Calculated properties

Crystal; Symmetry; Theory; Remark; Formation energy [eV per atom]
ordered In₀.₂Ga₀.₈P₀.₈Sb₀.₂; R3m; PET-MAD-S 1.6 (machine-learned potential); -; -0.4
ZrAuGa; F4̄3m; DFT-r2SCAN; -; -0.7
Sc₄PdAg; Cmmm; r2SCAN+SOC; -; -0.3
CdZn4Te5; I-4m2; AM05; doubtful: it includes the strain energy of another functional's geometry; -0.4